First-principles data

r2SCAN meta-GGA gives AsIn3P2 (Pmm2, orthorhombic) a hole effective mass m_h* harmonically averaged over directions of 0.130 m_0.

GGA-PBEsol predicts that Al2BiLuO6 (P4/mmm, tetragonal) (lattice fixed to that of LaBiAl2O6) (remark: doubtful) has a hole effective mass m_h* harmonically averaged over directions of 1.111 m_0.